{"compound": "NaCuTiS3 (sodium copper titanium sulfide)", "space_group": "Pnma, no. 62", "method": "r2SCAN", "mean Bader basin volume V_Bader of Na [Å^3]": 9.5, "mean Bader basin volume V_Bader of Cu [Å^3]": 11.8, "mean Bader basin volume V_Bader of Ti [Å^3]": 8.9, "mean Bader basin volume V_Bader of S [Å^3]": 26.7}
{"compound": "Co-Ir compound CoIr3", "space_group": "C2/m, no. 12", "method": "r2SCAN", "mean Bader basin volume V_Bader of Co [Å^3]": 9.7, "mean Bader basin volume V_Bader of Ir [Å^3]": 14.8}
{"compound": "NiGaCm3S7", "space_group": "P63, no. 173", "method": "r2SCAN", "mean Bader basin volume V_Bader of Ni [Å^3]": 10.5, "mean Bader basin volume V_Bader of Ga [Å^3]": 11.6, "average Bader volume of Cm [Å^3]": 19.1, "mean Bader basin volume V_Bader of S [Å^3]": 25.0}
{"compound": "AgAu2Ga2MgY3", "space_group": "Amm2, no. 38", "method": "r2SCAN", "mean Bader basin volume V_Bader of Y [Å^3]": 16.0, "mean Bader basin volume V_Bader of Mg [Å^3]": 7.5, "mean Bader basin volume V_Bader of Ag [Å^3]": 28.3, "mean Bader basin volume V_Bader of Au [Å^3]": 32.5, "mean Bader basin volume V_Bader of Ga [Å^3]": 21.9}
{"compound": "CuAu5", "space_group": "Cmmm", "method": "r2SCAN", "mean Bader basin volume V_Bader of Cu [Å^3]": 11.4, "mean Bader basin volume V_Bader of Au [Å^3]": 17.7}
{"compound": "Ca-In-Sn compound CaIn2Sn6", "space_group": "C2/m, no. 12", "method": "r2SCAN", "mean Bader basin volume V_Bader of Ca [Å^3]": 15.3, "mean Bader basin volume V_Bader of In [Å^3]": 27.2, "mean Bader basin volume V_Bader of Sn [Å^3]": 29.5}
{"compound": "Y2RhAuIn4", "space_group": "Amm2", "method": "r2SCAN", "mean Bader basin volume V_Bader of Y [Å^3]": 17.0, "mean Bader basin volume V_Bader of Rh [Å^3]": 23.9, "mean Bader basin volume V_Bader of Au [Å^3]": 26.8, "mean Bader basin volume V_Bader of In [Å^3]": 23.3}
{"compound": "CuGaRhO4 (copper gallium rhodium oxide)", "space_group": "Imma, no. 74", "method": "r2SCAN+U", "mean Bader basin volume V_Bader of Cu [Å^3]": 11.6, "mean Bader basin volume V_Bader of Ga [Å^3]": 6.9, "mean Bader basin volume V_Bader of Rh [Å^3]": 11.5, "mean Bader basin volume V_Bader of O [Å^3]": 11.1}
{"compound": "Ba-Al-Bi compound Ba4AlBi4", "space_group": "P42/nmc, no. 137", "method": "r2SCAN+rVV10", "mean Bader basin volume V_Bader of Ba [Å^3]": 31.7, "mean Bader basin volume V_Bader of Al [Å^3]": 13.2, "mean Bader basin volume V_Bader of Bi [Å^3]": 58.1}
{"compound": "TiTaO4", "space_group": "Cmm2", "method": "r2SCAN+U", "mean Bader basin volume V_Bader of Ti [Å^3]": 8.2, "mean Bader basin volume V_Bader of Ta [Å^3]": 9.0, "mean Bader basin volume V_Bader of O [Å^3]": 12.8}
{"compound": "La4RhAg", "space_group": "F-43m", "method": "r2SCAN", "mean Bader basin volume V_Bader of La [Å^3]": 28.9, "mean Bader basin volume V_Bader of Rh [Å^3]": 29.4, "mean Bader basin volume V_Bader of Ag [Å^3]": 31.8}
{"compound": "Co2NbSe3 (cobalt niobium selenide)", "space_group": "P21/m, no. 11", "method": "r2SCAN+rVV10", "mean Bader basin volume V_Bader of Co [Å^3]": 12.0, "mean Bader basin volume V_Bader of Nb [Å^3]": 13.4, "mean Bader basin volume V_Bader of Se [Å^3]": 27.0}